First-principles data

## Ca$_{3}$Cu$_{4}$Si$_{2}$ (C2/m, #12)
r2SCAN meta-GGA results
interband ε$_{2}$ at 3 eV: 7.0
interband ε$_{2}$ at 5 eV: 5.5

## SrCaBi$_{2}$ (P4/mmm, #123)
r²SCAN+rVV10 results
interband ε$_{2}$ at 0.5 eV: 5.4
interband ε$_{2}$ at 0.75 eV: 1.6
interband ε$_{2}$ at 1 eV: 1.0
interband ε$_{2}$ at 1.25 eV: 0.94
interband ε$_{2}$ at 1.5 eV: 2.7
interband ε$_{2}$ at 2 eV: 4.0